First-principles data

Q: What does HISS give for a complex of silicon on the gallium site and cadmium on the gallium site in wurtzite gallium nitride (spin-polarized, total moment 1 μB at charge state +1 and 0 μB at charge state 0)?
A: The generalized coordinate change ΔQ, charge states +1/0 is 1.89 amu^½ Å and the largest shift in atomic position between the relaxed +1 and 0 charge states is 0.12 Å.

Q: What does r2SCAN give for P on N's site in β-Si3N4 [P63/m] (on the N site with 3 Si neighbours at a mean 1.73 Å, net spin 0 μB at charge +2 and 1 μB at charge +1) (remark: one charge is never the lowest (negative U))?
A: The generalized coordinate change ΔQ, charge states +2/+1 is 3.77 amu^½ Å and the largest shift in atomic position between the relaxed +2 and +1 charge states is 0.57 Å.

Task: estimate the r2SCAN result for beryllium on the silicon site in low quartz (silica) (spin-polarized, total moment 1 μB at charge state +1 and 0 μB at charge state 0) (remark: the same atoms are lower as another defect; the spin is unsure).
Answer: generalized coordinate change ΔQ, charge states +1/0 2.28 amu^½ Å and largest shift in atomic position between the relaxed +1 and 0 charge states 0.24 Å

Task: estimate the HISS result for a complex of a silicon vacancy and fluorine on the carbon site in 4H-silicon carbide (Si at the h site, C at the k site, total moment 1 μB for q = -2 and 0 μB for q = -3, metastable geometry for q = -3).
Answer: generalized coordinate change ΔQ, charge states -2/-3 0.98 amu^½ Å and largest shift in atomic position between the relaxed -2 and -3 charge states 0.10 Å

Q: What does HSE06 give for rhenium on the hafnium site in monoclinic hafnium oxide (spin-polarized, total moment 1 μB at charge state +2 and 2 μB at charge state +1)?
A: The generalized coordinate change ΔQ, charge states +2/+1 is 2.07 amu^½ Å and the largest shift in atomic position between the relaxed +2 and +1 charge states is 0.10 Å.

Task: estimate the HSE06 result for interstitial H near the Si3N4/GaN interfaces on both polar faces (in the amorphous Si3N4 layer adjoining the N face of GaN, (000-1), 0.9 Å away from interface 2, the +1 charge state binding to 1 N, the -1 state to 1 Si) (remark: one site in one model; this method missed its lab check; includes rebonding).
Answer: offset ΔQ of the potential energy minima in the configuration coordinate diagram, +1/-1 4.8 amu^½ Å

Task: estimate the r2SCAN result for a substitutional sulfur atom in diamond cubic silicon (spin-polarized, total moment 1 μB at charge state +1 and 0 μB at charge state 0).
Answer: generalized coordinate change ΔQ, charge states +1/0 0.32 amu^½ Å and largest shift in atomic position between the relaxed +1 and 0 charge states 0.02 Å

Task: estimate the DD-r²SCAN result for Te on O's site in monoclinic ZrO2 [P21/c] (on the O site with 3 Zr neighbours at a mean 2.09 Å, net spin 0 μB at charge 0 and 1 μB at charge -1).
Answer: generalized coordinate change ΔQ, charge states 0/-1 2.02 amu^½ Å and largest shift in atomic position between the relaxed 0 and -1 charge states 0.18 Å

Q: What does HISS give for Tc on Ga's site in beta-Ga2O3 [C2/m] (on the Ga site with 6 O neighbours at a mean 2.00 Å, net spin 1 μB at charge +3 and 2 μB at charge +2, in a metastable form at charge +3)?
A: The generalized coordinate change ΔQ, charge states +3/+2 is 2.70 amu^½ Å and the largest shift in atomic position between the relaxed +3 and +2 charge states is 0.15 Å.

Q: What does DD-r²SCAN give for Au on Ga's site in zinc-blende GaP [F-43m] (net spin 3 μB at charge +1 and 2 μB at charge 0) (remark: the spin is unsure)?
A: The generalized coordinate change ΔQ, charge states +1/0 is 2.51 amu^½ Å and the largest shift in atomic position between the relaxed +1 and 0 charge states is 0.12 Å.

Q: What does HISS give for bromine on the oxygen site in corundum (alumina) (spin-polarized, total moment 0 μB at charge state +1 and 1 μB at charge state 0) (remark: one charge is never the lowest (negative U))?
A: The generalized coordinate change ΔQ, charge states +1/0 is 6.13 amu^½ Å and the largest shift in atomic position between the relaxed +1 and 0 charge states is 0.95 Å.

Task: estimate the DD-r²SCAN result for a substitutional platinum atom in germanium-I (spin-polarized, total moment 0 μB at charge state 0 and 1 μB at charge state -1) (remark: the spin is unsure).
Answer: generalized coordinate change ΔQ, charge states 0/-1 5.03 amu^½ Å and largest shift in atomic position between the relaxed 0 and -1 charge states 0.19 Å